Simulation summary

When orthorhombic Sn$_{2}$Al$_{2}$Sr$_{3}$ (Immm) is calculated with HSE06 + spin-orbit coupling, the undoped Seebeck coefficient at 600 K in the density-of-states scattering model is -3 μV K⁻¹.
When orthorhombic BaB$_{2}$Se$_{6}$ (Cmce) is calculated with r2SCAN + spin-orbit coupling, the undoped Seebeck coefficient at 900 K in the density-of-states scattering model is 777 μV K⁻¹.
When orthorhombic MoYB$_{4}$ (Pbam) is calculated with HSE06 + spin-orbit coupling, the undoped Seebeck coefficient at 300 K in the density-of-states scattering model is -48 μV K⁻¹.
When tetragonal Ta$_{2}$SnSrO$_{7}$ (I$\bar{4}$m2) is calculated with HSE06 + spin-orbit coupling, the undoped Seebeck coefficient at 600 K in the density-of-states scattering model is -791 μV K⁻¹.
We ran r2SCAN + spin-orbit coupling on PtGeS3 (C2/m) and found that its undoped Seebeck coefficient at 600 K in the density-of-states scattering model is -1042 μV K⁻¹.
When Sb2SeS2 (C2/m) is calculated with HSE06 + spin-orbit coupling, the undoped Seebeck coefficient at 600 K in the density-of-states scattering model is -388 μV K⁻¹.
When K4ZnP2 (R-3m, No. 166) is calculated with HSE06 + spin-orbit coupling, the undoped Seebeck coefficient at 900 K in the density-of-states scattering model is -879 μV K⁻¹.
We ran HSE06 + spin-orbit coupling on tetragonal Ag$_{3}$SbSe$_{4}$ (I$\bar{4}$2m) and found that its undoped Seebeck coefficient at 300 K in the density-of-states scattering model is -744 μV K⁻¹, its undoped Seebeck coefficient at 600 K in the density-of-states scattering model is -355 μV K⁻¹ and its undoped Seebeck coefficient at 900 K in the density-of-states scattering model is -227 μV K⁻¹.
We ran r2SCAN + spin-orbit coupling on SrYCuTe3 (Cmcm, No. 63) (remark: The undoped crystal's own electrons and holes change the coefficient by 10 μV/K or more up to 10¹⁹ per cm³ at 900 K, and the second set's often at heavier doping and lower temperature too. Those values hang on the gap, and on giving electrons and holes the same relaxation time. r2SCAN usually makes a gap too narrow. HSE06 gives these bands a gap of 0.97 eV) and found that its undoped Seebeck coefficient at 300 K in the density-of-states scattering model is 423 μV K⁻¹.
When LaTe3 (Cmcm) is calculated with r2SCAN + spin-orbit coupling (remark: The undoped crystal's own electrons and holes change the coefficient by 10 μV/K or more up to 10²¹ per cm³ at 300 K, up to 10²¹ at 600 K and up to 10²¹ at 900 K, and the second set's often at heavier doping and lower temperature too. Those values, of which some even have their sign reversed, hang on the overlap, and on giving electrons and holes the same relaxation time. r2SCAN can close a real gap. HSE06 gives these bands no gap), the undoped Seebeck coefficient at 300 K in the density-of-states scattering model is -4 μV K⁻¹.
When orthorhombic CaSr$_{2}$AsN (Imma) is calculated with HSE06 + spin-orbit coupling, the undoped Seebeck coefficient at 600 K in the density-of-states scattering model is -665 μV K⁻¹ and the undoped Seebeck coefficient at 900 K in the density-of-states scattering model is -504 μV K⁻¹.
When α-V$_{2}$O$_{5}$ is calculated with r2SCAN + spin-orbit coupling, the undoped Seebeck coefficient at 900 K in the density-of-states scattering model is -181 μV K⁻¹.
When monoclinic In$_{2}$ZnAg$_{2}$S$_{5}$ (Cm) is calculated with r2SCAN + spin-orbit coupling (remark: The undoped crystal's own electrons and holes change the coefficient by 10 μV/K or more up to 10¹⁸ per cm³ at 600 K and up to 10¹⁹ at 900 K, and the second set's often at heavier doping and lower temperature too. Those values, of which some even have their sign reversed, hang on the gap, and on giving electrons and holes the same relaxation time. r2SCAN usually makes a gap too narrow. HSE06 gives these bands a gap of 1.25 eV), the undoped Seebeck coefficient at 300 K in the density-of-states scattering model is -986 μV K⁻¹.
We ran r2SCAN + spin-orbit coupling on tetragonal Be$_{4}$CdTe$_{5}$ (I$\bar{4}$m2) and found that its undoped Seebeck coefficient at 900 K in the density-of-states scattering model is 235 μV K⁻¹.
We ran HSE06 + spin-orbit coupling on trigonal ordered Mg$_{0.125}$Cd$_{0.875}$O (P3m1) and found that its undoped Seebeck coefficient at 900 K in the density-of-states scattering model is -786 μV K⁻¹.
When orthorhombic PtCoCuS$_{4}$ (Imma) is calculated with HSE06 + spin-orbit coupling, the undoped Seebeck coefficient at 600 K in the density-of-states scattering model is -768 μV K⁻¹ and the undoped Seebeck coefficient at 900 K in the density-of-states scattering model is -530 μV K⁻¹.